DFT results

According to r2SCAN+rVV10, a surface In atom (bonded to 3 P, and to F of the adsorbate; 0.3 Å below the adsorbate-free surface's top heavy atom) beside reacted XeF2 (split into Xe (with no bond to the surface), F (on P) and F (on In)) on bare InP(110) surface (coverage 0.68 per nm²) (remark: other products may be lower) has a shortest bond length In-P of 2.51 Å, a longest bond length In-P of 2.64 Å and a bond length In-F (to the adsorbate) of 1.98 Å.